| crystal | symmetry | functional | result | measured |
|---|---|---|---|---|
| LaP2 | Cc | DFT-r2SCAN | rigidity modulus 42.6 GPa; modulus of elasticity 106 GPa; lateral contraction ratio ν 0.25; density ρ 4.78 g/cc; incompressibility K 70.7 GPa; universal anisotropy index (5G_V/GR + KV/KR − 6) 0.04 | density 4.86 g/cm³ (high-temperature LaAs2 type, single crystal) |
| Mg3PN | R-3c | DFT-HSE06 | theoretical bandgap 2.4 eV | - |